Calculated properties

[r2SCAN] Hf in the symmetric tilt Σ3(111)/[1-10] GB of fcc Cu, in the boundary plane on an Cu site, 1 solute per 0.66 nm² (remark: this method missed its lab check): segregation energy from a substitutional site in bulk Cu (negative if bound) = 0.08 eV